{"compound": "Zr5TaSiC3", "space_group": "P3m1", "method": "PET-OMat-S (machine-learned potential)", "frequency of the lowest Γ-point optical mode (negative values denote imaginary frequencies) [cm-1]": -51.61}
{"compound": "SnGeS2Se2", "system": "2D sheet", "method": "PET-OMat-S (machine-learned potential)", "frequency of the lowest Γ-point optical mode (negative values denote imaginary frequencies) [cm-1]": 69.78}
{"compound": "Zn4S2SeTe", "space_group": "R3m", "method": "PET-OMat-S (machine-learned potential)", "frequency of the lowest Γ-point optical mode (negative values denote imaginary frequencies) [cm-1]": -58.83}
{"compound": "Nb3MoC4", "space_group": "I4/mmm", "method": "PET-MAD-S 1.6 (machine-learned potential)", "frequency of the lowest Γ-point optical mode (negative values denote imaginary frequencies) [cm-1]": -135.8}
{"compound": "Na2InH5", "space_group": "P4/mmm", "method": "DFT-LDA", "frequency of the lowest Γ-point optical mode (negative values denote imaginary frequencies) [cm-1]": -478.5}
{"compound": "LiAlC", "space_group": "P63/mmc", "method": "DFT (PBEsol)", "frequency of the lowest Γ-point optical mode (negative values denote imaginary frequencies) [cm-1]": -119.3, "average high-frequency dielectric constant": 9.799, "n∞ (orientational average)": 3.130, "optical anisotropy Δn (ne − no)": 0.503}
{"compound": "MnPtFe4", "space_group": "Cmmm", "method": "PET-OMat-S (machine-learned potential)", "frequency of the lowest Γ-point optical mode (negative values denote imaginary frequencies) [cm-1]": 72.24}
{"compound": "Ag2MnI6", "space_group": "Fm-3m", "method": "SevenNet-l3i5 (machine-learned potential)", "frequency of the lowest Γ-point optical mode (negative values denote imaginary frequencies) [cm-1]": -79.39}